tetragonal Sr₂HfZrO₆ [I4/m] | DFT (PBEsol) | lattice constant a: 5.725 Å | lattice constant c: 8.297 Å | density: 6.605 g/cm³ | mean distance to the nearest neighbour: 2.176 Å | shortest distance between two atoms: 2.069 Å
P, Ge substituting for P in a sheet, 1 in 32 | HSE06 hybrid DFT (remark: doubtful) | calculated widest gap near the Fermi level: 1.294 eV
rhombohedral InGaAl₂O₆ [R3] | DFT (PBE) | calculated widest gap near the Fermi level: 2.971 eV | calculated gap between filled and empty levels: 2.971 eV
orthorhombic Hf₂TiWSi₈ [C222], neutral interstitial C atom, 24-atom cell | SCAN | density of states within about 0.4 eV of the Fermi level: 0.294 states/eV per atom